First-principles data

BeN$_2$OZn$_3$ (P4/mmm, #123)
functional: SevenNet-0 (machine-learned potential)
C44: 40.93 GPa
polycrystalline Poisson's ratio ν (Hill average): 0.390
v$_L$ (polycrystal): 5.812 km/s
transverse wave speed c$_T$ in a polycrystalline solid: 2.468 km/s
Debye temperature from elastic constants: 382.2 K

P$_2$PbZn (I$\bar{4}$2d, #122)
functional: PET-OMAD-S (machine-learned potential)
C44: 39.58 GPa
polycrystalline Poisson's ratio ν (Hill average): 0.291
v$_L$ (polycrystal): 4.120 km/s
transverse wave speed c$_T$ in a polycrystalline solid: 2.236 km/s
Debye temperature from elastic constants: 259.5 K